{"formula": "PdSn4Se3", "sg": "Pm, No. 6", "xc": "r2SCAN+rVV10", "single-layer thickness (outermost atoms, center to center) [Å]": 9.00, "center-to-center distance between adjacent layers in the bulk [Å]": 11.81, "shortest interatomic distance between layers [Å]": 3.56}
{"formula": "(0 0 1)-oriented Ca3Zn surface", "sg": "Cmcm, No. 63", "case": "terminated by Ca over CaZn", "xc": "DFT-r2SCAN", "surface energy γ [J m-2]": 0.54}
{"formula": "ZnSeO3", "sg": "Pnma", "case": "Co on Zn's site", "xc": "r2SCAN with HSE06 band edges", "(+/2+) CTL above the VBM [eV]": 0.36, "(+/2+) CTL below the CBM [eV]": 4.81, "(0/+) CTL above the VBM [eV]": 1.07, "(0/+) CTL below the CBM [eV]": 4.10, "(−/0) CTL above the VBM [eV]": 3.80, "(−/0) CTL below the CBM [eV]": 1.37}
{"formula": "La3Cu3Bi4", "sg": "I-43d", "case": "O on Bi's site", "xc": "r2SCAN+rVV10 with HSE06 band edges", "number of unpaired electrons (q = +1)": 0.00, "number of unpaired electrons (q = 0)": 1}
{"formula": "SiSe2 (silicon diselenide)", "sg": "P2_1/c, No. 14", "case": "Si_i", "xc": "DFT-HSE06", "(2−/−) CTL above the VBM [eV]": 2.83, "(2−/−) CTL below the CBM [eV]": 0.26}
{"formula": "(0 0 1)-oriented Ba2VN3 surface", "sg": "Cmce, No. 64", "case": "terminated by N over Ba, from the bulk band edges", "xc": "DFT-HSE06", "ionization energy [eV]": 3.94}
{"formula": "TeO3", "sg": "R-3c", "case": "Sb on Te's site, in equilibrium with the phases into which the crystal would decompose", "xc": "r2SCAN with HSE06 band edges", "remark": "further charges may be stable", "defect formation energy E^f for a mid-gap Fermi level [eV]": 1.47}
{"formula": "AlN (aluminum nitride)", "case": "(Zn_Al–C_N) defect complex", "xc": "DFT-HSE06", "remark": "C_N–Zn_Al(+4) can rearrange into a lower defect; C_N–Zn_Al(+4) may not be converged", "spin magnetic moment in the +4 charge state [Bohr magnetons]": 0}
{"formula": "ordered Mg0.25Cd0.75Te", "sg": "P-43m, No. 215", "case": "Te_i diffusion, path: the easiest", "xc": "HSE06 on a learned potential's paths", "diffusion energy barrier [eV]": 0.13}
{"formula": "CaTiSiO5", "sg": "C2/c", "case": "Si vacancy", "xc": "DFT-HSE06", "remark": "further charges may be stable", "(2+/4+) CTL above the VBM [eV]": 1.54, "(2+/4+) CTL below the CBM [eV]": 3.15, "(+/2+) CTL above the VBM [eV]": 1.99, "(+/2+) CTL below the CBM [eV]": 2.69, "(2−/+) CTL above the VBM [eV]": 2.05, "(2−/+) CTL below the CBM [eV]": 2.64}
{"formula": "(1 0 3)-oriented Sc4In2O surface", "sg": "I4/mmm, No. 139", "case": "terminated by half a plane of ScO over In", "xc": "DFT-r2SCAN", "electron work function [eV]": 3.51}
{"formula": "(11-20)-oriented Na3Ca3AlP4 surface", "sg": "P6_3mc, No. 186", "case": "terminated by Na (out of NaCaP) over CaP (out of NaCaP) and NaCaAlP2, from the bulk band edges", "xc": "DFT-HSE06", "ionization energy [eV]": 2.85}
{"formula": "Bi2WO4(TeO3)2", "sg": "C2/c, No. 15", "case": "Te_Bi, in the growth that favours it most", "xc": "r2SCAN+rVV10 with HSE06 band edges", "charge-state +1 formation energy (EF at the VB maximum) [eV]": -1.62, "charge-state -1 formation energy (EF at the VB maximum) [eV]": 4.74, "charge-state -2 formation energy (EF at the VB maximum) [eV]": 7.89, "charge-state -3 formation energy (EF at the VB maximum) [eV]": 10.47}
{"formula": "(0 0 1)-oriented t-zirconia surface", "case": "terminated by O over Zr, from the bulk band edges", "xc": "DFT-r2SCAN", "electron affinity χ [eV]": 3.55, "observed": "ZrO2 (phase not stated): electron affinity 2.4 eV"}
{"formula": "ZnS", "case": "Pd migration by the interstitial mechanism, zinc-blende, charge 0", "xc": "DFT-HSE06", "remark": "this method missed its lab check", "energy barrier for migration in three dimensions [eV]": 0.44}
{"formula": "InGa7N8", "sg": "Cm", "case": "Mg on In's site", "xc": "r2SCAN with HSE06 band edges", "(−/0) CTL above the VBM [eV]": 0.12, "(−/0) CTL below the CBM [eV]": 2.57}